First-principles data

According to optB88-vdW//rev-vdW-DF2, the reaction ZrCp2* → Zr(cyclo[CCHCHCHCH])(Cp)* + H* on Si-terminated ZrSi2(021) (axes c < a < b) (remark: this method puts whole depositions too far uphill) has a reaction energy (each species adsorbed separately) of -1.15 eV.
At the B2GP-PLYP-D3(BJ)//ωB97X-D3(BJ) level, the gas-phase dissociative ionization e⁻ + BMe2(NMe3) → BMe(NMe3)⁺ + CH3 + 2 e⁻ (remark: not checked against measurements) shows a thermochemical threshold energy at 0 K of 8.76 eV.
At the B3LYP-D4/C-PCM level, the second transition state in the aqueous cleavage of the Si-C bond of Si(OSiH3)2(OH)-CH3 (a cluster model of a low-k organosilicate) by water (3 further explicit waters, in pure water, associative path; at this point: Si-C breaks and H transfer) shows a Si-C distance (bond to the leaving group) of 2.069 Å and a magnitude of the imaginary frequency of 1296 cm-1.
At the r²SCAN+rVV10 level, the band of the O-H stretch of OH bonded to Hf (the 3rd highest in wavenumber of 3 such; one mode per cell) at the reacting site before the step Hf-O-H* + ZrCl4 → Hf-O-ZrCl3* + HCl (earlier: HfCl4 binds at O-H and loses Cl as HCl, then H2O replaces the grafted group's Cl with OH, releasing HCl (three times)) on α-cristobalite SiO₂(101) surface with 4.9 single silanol groups per nm² (cell covering 1.6 square nanometres) (remark: not checked against measurements) shows an infrared intensity (per cell, field normal to the surface) of 20 km/mol.
At the HSE06 on r²SCAN geometries level, a Zn atom (bonded to 4 O; 2.58 Å from the defect) at interstitial H (charge -1; as a hydroxyl; nearest metals Zn at 2.6 Å, In at 2.6 Å, In at 2.7 Å, Ga at 3.0 Å and Ga at 3.1 Å) in amorphous In-Ga-Zn oxide (In:Ga:Zn = 1:3:2) (remark: such values missed their lab check; a learned potential made the glass; metals trap two of the electrons, and in HSE06 such forms are almost never as stable as charge +1) shows a quadrupole coupling C_Q of ⁶⁷Zn of -28.3 MHz.
At the r²SCAN+SOC + Boltzmann transport with a constant mean free path level, half-Heusler MgNiBi (space group F-43m) (r2SCAN structure) (remark: the same calculation in r2SCAN missed its lab check) shows an ordinary weak-field Hall coefficient at 295 K (negative if electron-like) of 2.46 ×10⁻¹⁰ m³/C.
According to r²SCAN ΔSCF, the (B_Ga–O_N) defect complex in wurtzite gallium nitride (space group P6₃mc) (charge +1, atom: N with 1 B at 1.53 Å and 3 Ga at 2.03 Å, 1.5 Å from the defect) (remark: such values missed their lab check) has a core-level N 1s binding-energy shift (relative to the perfect crystal) of 0.91 eV, an initial-state part of the N 1s shift (relative to the perfect crystal) of 0.84 eV and a final-state (screening) part of the N 1s shift (relative to the perfect crystal) of 0.07 eV.
According to DFT-PBEsol, perovskite-type SrTiO₃ with 1 W on the Ti sublattice and 1 vacancy on the Sr sublattice per 8 formula units (lowest arrangement found, stress-free, space group R3, pseudocubic axes a ≤ b ≤ c, single domain at 0 K and fixed strain) (remark: the same calculation in r2SCAN+rVV10 missed its lab check; seems to include a switch that may be irreversible; the cell is polar, so this may be a frozen ferroelectric's response; omits the quantum motion that keeps real SrTiO3 non-polar) has a permittivity between fields of ±1 MV/cm (along c) of 227, a polarization induced by 1 MV/cm (along c, in the stiffer sense) of 8.05 μC/cm², an energy density stored at 1 MV/cm (along c, in the stiffer sense) of 3.69 J/cm³, a polarization induced by 1 MV/cm (along c, in the softer sense) of 32.03 μC/cm² and an energy density stored at 1 MV/cm (along c, in the softer sense) of 14.29 J/cm³.
At the DFT-r2SCAN level, a Ga atom (bonded to 4 O; to 5 O without the defect; 2.45 Å from the defect) at interstitial H (charge -1; as H on metal; nearest metals In at 1.9 Å, Ga at 2.4 Å, In at 2.6 Å, Ga at 2.9 Å and In at 3.0 Å) in non-crystalline In-Ga oxide of metal composition In:Ga = 2:1 (remark: not checked against measurements; a learned potential made the glass; usually not the lowest form at this charge; without the cell's charged background, about 0.2 eV higher per unit of positive charge; with the core hole its sign may differ) shows an initial-state Ga 1s binding-energy shift (relative to its element's mean in the defect-free film) of 0.15 eV and an initial-state Ga 1s binding-energy shift (relative to the same atom without the defect) of 0.10 eV.
According to ωB97M-V//r²SCAN+rVV10, bis(ethylcyclopentadienyl)ruthenium adsorbed on a full inhibitor layer of aniline (bound by aniline + OH* → C6H6N* + H2O; 4.5 per nm²), less one molecule per cell, on OH-terminated amorphous Al₂O₃ (7.2 OH nm⁻²) (cell footprint 1.11 nm²) (remark: not checked against measurements; crowded by its periodic images; one patch of a glass that a learned potential made; the slab has a lower form) has a molecular adsorption energy (negative if bound) of -0.84 eV.
According to DLPNO-CCSD(T)/CBS//B3LYP-D4 plus ωB97M-V/SMD solvation, the aqueous reaction HOOCCOOH + In(OH)2(OGa(OH)2(H2O))(H2O) → In(OH)2(OC(O)(C(O)(OH)))(H2O) + Ga(OH)3(H2O) (solutes in molecular (undissociated) form, 1 M in pure water, implicit solvation only) (remark: checked against only a few measurements) has a Gibbs energy of reaction at 25 °C of -9.5 kJ/mol.
At the r²SCAN + Boltzmann transport with a constant relaxation time level, Al₃Pd₂Ca (space group P6/mmm) (at the r2SCAN equilibrium geometry) (remark: this method missed its lab check on Hall coefficients for a constant mean free path; a component's sign depends on the scattering that is assumed) shows an ordinary weak-field Hall coefficient at 295 K (negative if electron-like) (field along a) of -0.335 ×10⁻¹⁰ m³/C, an ordinary weak-field Hall coefficient at 295 K (negative if electron-like) (field along c) of -1.21 ×10⁻¹⁰ m³/C and an ordinary weak-field Hall coefficient at 295 K (negative if electron-like) (averaged over directions) of -0.627 ×10⁻¹⁰ m³/C.